Simulation summary

Q: What does DFT (PBEsol) give for a nanosheet of TiHf₂Se₃Te₃ (+1% in-plane biaxial strain)?
A: The D(E) averaged from about 0.2 eV below to about 0.2 eV above EF is 0.244 states/eV per atom.

Q: What does DFT (PBEsol) give for AlIn₃Sc₂N₆ (Amm2)?
A: The length of lattice vector a is 4.528 angstrom, the lattice parameter b is 4.552 angstrom, the lattice parameter c is 13.43 angstrom, the mass density is 6.543 g/cm³, the avg. NN distance rNN is 2.169 angstrom and the d_min(In–first shell) is 2.234 angstrom.